Simulation summary

Within PBE, copper sulfide (CuS2) [P21] is found to have a theoretical density of 1.56 g cm⁻³, a cohesive energy per atom of 3.24 eV atom⁻¹ and a DOS at the Fermi level of 0.78 per eV per atom. Experimentally, CuS2 (pyrite type, Pa-3) has a density of 4.24 g/cm³.
Within r2SCAN, intermetallic Li6Ga2Pb [P-3m1] (no spin) is found to have a theoretical density of 4.38 g cm⁻³, a cohesive energy per atom of 2.36 eV atom⁻¹ and a DOS at the Fermi level of 0.20 per eV per atom.
Within r2SCAN, lanthanum copper silicide (LaCu6Si2) [Cmcm] (no spin) is found to have a theoretical density of 6.99 g cm⁻³, a cohesive energy per atom of 4.30 eV atom⁻¹ and a DOS at the Fermi level of 0.304 per eV per atom.
intermetallic BaNi3Zn5 [Cmcm] was studied in r²SCAN+rVV10, where its theoretical density equals 7.15 g cm⁻³, its decomposition energy ΔE_d (compound minus competing phases) equals 114 meV per atom, its cohesive energy per atom equals 2.95 eV atom⁻¹ and its DOS at the Fermi level equals 0.52 per eV per atom.